First-principles data

- In4 Sn1 Te5 (#139), (001) surface plane, 15.5 Å film: DFT-HSE06 computed energy gap 0.00 eV
- Hg2 In1 Se1 (#12), (110) surface plane, 3.9 Å film: DFT-r2SCAN electron affinity χ 3.79 eV
- Al4 Ga2 N3 P3 (#8), neutral P antisite on the Ga site (4-fold site), 24-atom cell: DFT-HSE06 computed largest energy gap near the Fermi level 0.862 eV, computed HOMO-LUMO gap 0.862 eV
- Nb2 Ru3 Ti1 (#164): r²SCAN+SOC computed energy gap 0.00 eV
- S2 Te1 (#5): DFT (LDA) isotropic shear modulus μ (Hill approximation) 21.60 GPa, Young's modulus (Voigt–Reuss–Hill average) 53.23 GPa, Poisson's ratio (Voigt–Reuss–Hill average) 0.232, polycrystalline longitudinal elastic wave velocity vl 3.682 km/s, speed of sound (shear waves, polycrystal) 2.174 km/s, θD from the mean sound velocity 251.4 K
- Ag1 Cu2 P1 S4 (#31), Zr substituting for Ag, 1 in 4: DFT (LDA) (remark: doubtful: the moment doesn't fit the electron count, so bands are partly filled on this k-mesh) computed largest energy gap near the Fermi level 0.721 eV, computed HOMO-LUMO gap 0.000 eV
- Ba8 Pt3 S1 (#166), Sr substituting for Ba (next to 2 Pt and 1 S), 3.12% Sr: mBEEF DOS within ~0.4 eV of EF 0.713 states/eV per atom
- O3 S1 Zn4 (#121), As substituting for S, 1 in 4: LAK computed largest energy gap near the Fermi level 0.748 eV, computed HOMO-LUMO gap 0.000 eV
- ordered CuIn0.5Al0.5O2 (#12), neutral In vacancy defect, 32-atom cell: DFT-HSE06 computed largest energy gap near the Fermi level 1.236 eV, computed HOMO-LUMO gap 0.000 eV, total magnetization of the cell 3 μ_B, highest spin magnetic moment among all atomic sites 0.448 μ_B
- Co1 H6 Rb3 (#225), (110) surface plane, 8.9 Å film: DFT-PBEsol surface energy γ 0.40 J/m^2
- Sn3Ge4SeTe6 (Cm): HLE17 computed largest energy gap near the Fermi level 0.520 eV, computed HOMO-LUMO gap 0.520 eV
- Zn8S6TeSe (Pm): DFT (LDA) computed energy gap 0.62 eV
- ordered K0.5Na0.5MgP (#99), neutral P vacancy defect (site 1 of 2), 24-atom cell: DFT-PBEsol (remark: doubtful: the moment doesn't fit the electron count, so bands are partly filled on this k-mesh) total magnetization of the cell 0.850 μ_B, highest spin magnetic moment among all atomic sites 0.014 μ_B
- Al2 Mo4 Ta1 W1 (#166): DFT-r2SCAN DOS within ~0.4 eV of EF 0.915 states/eV per atom
- Ca2 La1 N4 Ta1 (#31), neutral Ca antisite on the Ta site, 32-atom cell: DFT-r2SCAN total magnetization of the cell 3 μ_B, highest spin magnetic moment among all atomic sites 0.601 μ_B
- beta-Ge3N4 (#176): DFT-PBEsol atomic volume 12.4 Å3/atom
- Hf2 Sn1 (#140): PET-OMAD-S (machine-learned potential) heat of formation -0.37 eV atom⁻¹
- Pt3 Se1 Te5 (#157), (10-10) surface plane, 18.1 Å film: DFT-r2SCAN DOS within ~0.2 eV of EF 0.315 states/eV per atom
- Ge1 S1, free-standing 2D crystal: DFT-HSE06 (remark: doubtful) electron affinity χ 3.77 eV
- La2PdGa10 (I4/mmm), (101) surface, 8.6 Å film: DFT-HSE06 (remark: doubtful: it includes the strain energy of another functional's geometry) surface energy γ 0.90 J/m^2
- Al2 Ga3 In1 N6 (#5), (100) surface plane, 4.8 Å film: DFT-r2SCAN ionization potential 5.74 eV
- Al1 Au2 Ca1 Ga1 (#129), (100) surface plane, 8.6 Å film: rev-vdW-DF2 work function Φ 4.20 eV
- Ge2 Pt1 Zr2 (#127): PET-OMat-S (machine-learned potential) atomic volume 18.0 Å3/atom
- Al6 Cu3 Sr2 (#189), (10-10) surface plane, 13.4 Å film: DFT-r2SCAN work function Φ 2.96 eV